Computed values

formula, space group, case, method, remark, result
rock-salt MgS, "Fm-3m, cubic", under biaxial strain of -1% in the (001) plane, GW (G0W0 from PBEsol), -, computed minimum direct energy gap 5.272 eV
trigonal Cu2InScO4, "P-3m1, trigonal", -, r²SCAN+D3(BJ), -, lowest zone-center optical phonon frequency (negative if imaginary) 44.24 1/cm
orthorhombic Ta2CS, "Amm2, orthorhombic", -, GGA-PBEsol, "doubtful: the average over energy may be far from the value at the Fermi level itself, and can even change the other way", density of states N(E) averaged over approximately EF ± 0.4 eV 0.340 states/eV per atom
MnFeP2S6, C2, +2.25% uniaxial strain along [010], rev-vdW-DF2, -, total magnetic moment per atom 0.80 μB/atom